r2SCAN+rVV10 gives a freestanding anatase (I41/amd) TiO2 (101) slab with 4 cation layers (2×1 cell, with 1 × (O replaced by 2 F) on each face per 39 Å² cell) (remark: not checked against measurements) a mean bond length of O bound to 3 cations (at the surface) of 1.96 Å and a mean Bader charge of O bound to 3 cations (at the surface) of -1.19 e.
r2SCAN-D4//ωB97X-D3(BJ) predicts that the CuI + CH3 → Cu + CH3I abstraction channel in the gas phase (remark: the same calculation in ωB97M-V missed its lab check on transition metals' reaction enthalpies) has a reaction enthalpy at 298 K of 52.7 kJ/mol.
r2SCAN predicts that a Si dangling bond with mixed back-bonding (two O, one Si) near SiO2-covered Si(110) (depth in a-SiO2 = 1.4 Å, relative to interface 1) (remark: one site in one model; shallow levels aren't counted) has a stable charge with the Fermi level at the VBM of Si of 1 e and a stable charge with the Fermi level at the CBM of Si of 0.00 e.
PBEsol predicts that ZrO2:Ga (Pca2₁, 6.25% cation-site substitution, 1.56% of O sites vacant for charge balance) ((001) film, -1% biaxial strain, Zr30Ga2O63 SQS cell, single domain, axis 1 = long axis, axis 3 ∥ P (fluorite reference)) (remark: not checked against measurements) has an elastic constant C44 of 66 GPa, an elastic constant C55 of 63 GPa and an elastic constant C66 of 104 GPa.
r2SCAN predicts that C on the Hf site (C_Hf) in baddeleyite-type HfO2 (neutral, C relaxed off-center, resembling a vacancy-interstitial pair) has an on-site force constant of C (softest direction) of 23.5 eV/Å², an on-site force constant of C (intermediate direction) of 62.4 eV/Å² and an on-site force constant of C (stiffest direction) of 78.0 eV/Å².
harmonic transition-state theory on RPBE//rev-vdW-DF2 predicts that the elementary step cyclo[C(CH2CH3)(SiH3)CHCHCHCH]* → C5H4Et* + SiH3* on the silicon-terminated CoSi2(111) surface has a log10 of the backward rate constant in s⁻¹ (300 °C, per site at unit coverages) of -0.6 and a log10 of the reaction probability per collision from the gas (300 °C) of -15.7.
LAK + Boltzmann transport predicts that D022 Al3Hf(112) with one adsorbed O atom per cell (surface cell area 116 Å²) (remark: the same calculation in r2SCAN missed its lab check on pure metals) has a diffuseness 1 - p of electron scattering (share of drift momentum lost, 0 if specular) of 0.810, an added resistivity times thickness per surface of a thick film (averaged over current directions) of 21.43 μΩ cm nm, an added resistivity times thickness per surface of a thick film (current along [11-1]) of 24.22 μΩ cm nm, an added resistivity times thickness per surface of a thick film (current along [1-10]) of 18.62 μΩ cm nm, a diffuse-scattering cross-section per defect of 10.8 Å² and a rise in resistivity times thickness over the clean surface's, scaled to one defect per nm² of 2.85 μΩ cm nm.
r2SCAN ΔSCF on r2SCAN+rVV10 geometries gives an O atom (in C3NiO3; bonded to C; O-C 1.17 Å; one of 2 alike) of the adsorbed product of the step Ni(CO)4 → Ni(CO)3* + CO* on bare Ru(0001) (coverage 0.99 per nm²) (remark: its lab check passed, but had no case like this; the product may have lower forms) a core-level O 1s binding energy (from the Fermi level, calibrated to one measured line) of 531.27 eV.
r2SCAN-D4//ωB97X-D3(BJ) gives gaseous PdCp(NH2) (name: amido(cyclopentadienyl)palladium) (remark: not checked against measurements) a vertical ionization energy of 7.20 eV, an adiabatic ionization energy of 6.93 eV, a vertical electron affinity of 0.86 eV and an adiabatic electron affinity (the anion is rearranged) of 1.53 eV.
PBEsol gives rutile TiO2 with 2 Ti replaced by Y and 1 oxygen vacancy in a supercell of 24 formula units (lowest-energy configuration in the search, zero-stress geometry, symmetry P1, a ≤ b along the parent rutile axes) (remark: the same calculation in r2SCAN+rVV10 missed its lab check; the rutile cell can't hold a distortion that may lower it; the cell is polar, so this may be a frozen ferroelectric's response; undoped rutile TiO2 comes out much too soft) a soft-mode frequency along a of 118 cm-1, a soft-mode frequency along b of 52 cm-1, a soft-mode frequency along c of 36 cm-1, a soft-mode share of the ionic permittivity along a of 0.08, a soft-mode share of the ionic permittivity along b of 0.11 and a soft-mode share of the ionic permittivity along c of 0.47.
PBE0-D3(BJ)//ωB97X-D3(BJ) predicts that cleavage of the CF3CF2CO–F bond in gas-phase C2F5COF (parent molecule: pentafluoropropionyl fluoride) (remark: not checked against measurements) has a bond dissociation energy at 0 K of 4.99 eV.
r2SCAN+rVV10//rev-vdW-DF2 predicts that the reaction acac* → CH3CCHC(CH3)O* + O* on Co/Si-terminated CoSi(100) (acac: acetylacetonate) (remark: the same calculation in rev-vdW-DF2 missed its lab check; the barrier may be too low, as DFT didn't follow the whole path; the slab's lower magnetic state isn't used) has an activation barrier from the adsorbed reactant of 0.86 eV.
r2SCAN on r2SCAN+rVV10 geometries gives a Cl atom (bonded to 3 W of the surface; one of 2 alike) of reacted AlCl3 (split into AlCl (on W) and 2 × Cl (on W)) on pristine tungsten (110) substrate (at a coverage of 0.88/nm²) (remark: other products may be lower) a Bader charge of Cl (ground state) of -0.62 e, a Bader charge of Cl (with the core hole, counting its charge) of -0.12 e, an adsorbate's gain of Bader electrons with the core hole (which overstates the charge transfer) of 0.53 and a range of the initial-state Cl 2p3/2 shifts over the like atoms (highest less lowest) of 0.07 eV.
ωB97M-V//ωB97X-D3(BJ) gives the reaction PtCl4⁺(g, rearranged) → PtCl3⁺(g) + Cl(g) (remark: not checked against measurements; a ground state's spin is unsure) a dissociation energy at 0 K of 1.47 eV.
r2SCAN+rVV10 gives the reaction Ru(tmm)(CO)3 → Ru(tmm)(CO)2* + CO* (Ru(tmm)(CO)3 = tricarbonyl(trimethylenemethane)ruthenium) at a full inhibitor layer of diethyl sulfide (bound by Et2S → C4H9S* + ½ H2; 2.7 per nm²) on bare Cu(111) (1.48 nm² cell) (remark: the inhibitors move aside, over an unknown barrier) a reacting Ru-C distance at the transition state of 2.64 Å and a reacting C-Cu distance at the transition state of 1.94 Å.
LAK predicts that F-for-O substitution in the TiN(111)/a-HfO2/TiN(111) stack (excess O: 5.2 nm⁻²) (1.9 Å from the outermost electrode layer at interface 1, site with 1 Hf + 3 Ti nearest neighbours, areal density 8.6×10¹³ cm⁻²) (remark: one site in one model; the defect moves or rebonds away from this site; unstable Bader basins) has a number of Bader electrons that the electrode gains from the defect of 0.12 and a Bader charge of the F atom of -0.84 e.
transition-state theory on rev-vdW-DF2//r2SCAN+rVV10 gives the reaction [C2H3O2]* + HfCl4 → Cl* + [C2H3O2]HfCl3* at a full inhibitor layer of acetic acid (bound by AcOH + OH* → C2H3O2* + H2O; 5.7 per nm²) on native oxide of Co metal (wurtzite CoO(0001) model, 5.7 bridging OH groups per nm²) (1.40 nm² periodic slab, gas held at 10 Pa) (remark: not checked against measurements; a higher saddle may lie on the way; an unconfirmed saddle; in the adsorbed product the ligand only bridges to the surface; the product can fall back, so it assumes a further step that takes 1 s; this method nearly closes the oxide's gap; with estimated vibrations) a log10 of the net rate per site in s⁻¹, ignoring competing reactions (150 °C) of -2.7, a log10 of the net rate per site in s⁻¹, ignoring competing reactions (250 °C) of -2.7 and a log10 of the net rate per site in s⁻¹, ignoring competing reactions (350 °C) of -4.1.
r2SCAN with half a core hole gives an O atom (neighbours Zn at 1.88 Å (which has 4 O), Zn at 1.91 Å (4 O), In at 2.14 Å (6 O)) in amorphous phase of In-Ga-Zn-O with 3:1:2 cation stoichiometry (defect-free, melt-quenched sample 2, broadened by 1 eV, energy scale aligned to the experimental peak of ZnO) (remark: not checked against measurements; a learned potential made the glass) a peak cross-section of the O K-edge absorption (1st of 4 peaks) of 1.19 Mb, a peak cross-section of the O K-edge absorption (2nd of 4 peaks) of 0.95 Mb, a peak cross-section of the O K-edge absorption (3rd of 4 peaks) of 0.75 Mb and a peak cross-section of the O K-edge absorption (4th of 4 peaks) of 0.49 Mb.
ωB97M-V//ωB97X-D3(BJ) predicts that gaseous SbH(vinyl) (name: hydrido(vinyl)antimony) (remark: not checked against measurements) has an adiabatic electron affinity of 1.29 eV.
RPBE predicts that YMgCu4 (space group F-43m) (remark: not checked against measurements) has a product ρλ of resistivity and mean free path (constant mean free path) of 13.4 ×10⁻¹⁶ Ω m².
r2SCAN-D4/SMD//B3LYP-D4 predicts that neutral Si–N hydrolysis of SiF3-NH2 (Si3N4 cluster model) in water (associative route in pure H₂O, 3 explicit waters in addition to the reactants) (remark: this method missed its lab check; in ωB97M-V/SMD it lies below a neighboring minimum, so is no barrier from that side) has a Gibbs energy of the second transition state relative to the separated reactants (H transfer, 25 °C) of 2.7 kJ/mol and a Gibbs energy of the third transition state relative to the separated reactants (2 H transfers, 25 °C) of -3.6 kJ/mol.
r2SCAN-D4//PBE0-D3(BJ) gives the gas-phase reaction Al(OMe)3 + HF → AlF(OMe)2 + MeOH (remark: not checked against measurements) a reaction enthalpy at 298 K of -48.3 kJ/mol.
LAK gives WAlB MAB phase (remark: not checked against measurements) a Fermi surface area summed over both spins of 13.1 Å⁻², a mean Fermi velocity of 5.81 ×10⁵ m/s and a density of states at the Fermi level of 0.178 states/(eV atom).
B2GP-PLYP-D3(BJ)//ωB97X-D3(BJ) gives the gas-phase dissociative ionization e⁻ + Mo(cod)(CO)4 → Mo(cod)(CO)3 + CO⁺ + 2 e⁻ (cod: 1,5-cyclooctadiene) (remark: not checked against measurements) a thermochemical threshold energy at 0 K of 15.67 eV.
r2SCAN predicts that an In atom (bonded to 6 O at 2.05 to 2.37 Å) in amorphous InGaZnO4 (defect-free, quenched sample 7) (remark: such values missed their lab check, which had only other elements; a learned potential made the glass) has a quadrupole coupling C_Q of ¹¹⁵In of -212 MHz and a field-gradient asymmetry η of 0.47.
ωB97M-V//ωB97X-D3(BJ) predicts that the product complex of the gas-phase silylation Rh(CH2CHCH2)3 + SiH2Cl2 → Rh(CH2CHCH2)2(SiHCl2) + CH3CHCH2 (singlet) (remark: not checked against measurements) has an enthalpy at 298 K relative to the separated reactants of -111.7 kJ/mol.
r2SCAN+rVV10 predicts that C-alloyed polar Pca2₁ Hf0.5Zr0.5O2 with C on 6.25% of cation sites (stress-free, single Hf15Zr15C2O64 special quasirandom structure, collective polarization reversal through the Pbcm intermediate with oxygen crossing the cation planes) (remark: this method missed its lab check; real films switch at far lower fields) has an intrinsic coercive field from the path's steepest slope (forward) of 29.3 MV/cm and an intrinsic coercive field from the path's steepest slope (backward) of 48.7 MV/cm.
ωB97X-D3(BJ) predicts that the product complex of the gas-phase reaction Si(CH3)3(OCH3) + Si(OH)(OSiH3)3 → Si(CH3)3(OSi(OSiH3)3) + CH3OH (singlet; second reactant: a molecular model of a lone silanol; surface modeled: silica) has an entropy at 298 K and 1 bar relative to the separated reactants of -204.3 J/(mol K) and a total Hirshfeld charge on the first reactant's atoms of 0.18 e.
r2SCAN gives a peroxide O-O bond arising from self-trapping of holes (net charge +2) in amorphous In-Ga-Zn-O with [In]:[Ga]:[Zn] = 4:2:3 (charge +2, as a peroxide ion, with O bonded to Ga at 1.99 Å, In at 2.34 Å, In at 2.40 Å, and O bonded to Zn at 2.01 Å, In at 2.21 Å) (remark: a learned potential made the glass; the holes would rather be in the valence band) a O-O bond length of 1.496 Å, a highest harmonic wavenumber of the defect's atoms, with the host held of 827 cm-1 and a mean Bader charge of that O of -0.71 e.
HSE06-D3(BJ)//r2SCAN+rVV10 predicts that the reaction Sc* + 3 F* + C2H6(g) → Sc vacancy + ScF2(C2H5)(g) + HF(g) at a top Sc atom (originally bonded to 5 F) on ScF3(100) at its fivefold site (1.62 nm² cell) (remark: r2SCAN+rVV10 missed its lab check on which materials etch; the vacancy's form may be peculiar to r2SCAN+rVV10) has an overall reaction energy per atom removed of 8.33 eV.
r2SCAN predicts that an O atom (bonded to 2 In and 1 Ga; 3.27 Å from the defect) at interstitial H (charge +1; as a hydroxyl; nearest metals Ga at 2.4 Å, Ga at 2.5 Å, Ga at 2.8 Å, Ga at 2.8 Å and In at 3.2 Å) in amorphous phase of In-Ga-Zn-O with 2:3:1 cation stoichiometry (remark: such values missed their lab check; a learned potential made the glass) has a quadrupole coupling C_Q of ¹⁷O of 5.37 MHz and a field-gradient asymmetry η of 0.26.
a collision-limit estimate on ωB97M(2)//PBE0-D3(BJ) gives the gas-phase reaction SiCl3(dmp) → SiCl3 + dmp (dmp: 3-dimethylaminopropyl) (remark: not checked against measurements) a log10 of an upper bound on the high-pressure rate constant in s⁻¹ (200 °C) of -22.6, a log10 of an upper bound on the high-pressure rate constant in s⁻¹ (300 °C) of -15.0 and a log10 of an upper bound on the high-pressure rate constant in s⁻¹ (400 °C) of -9.6.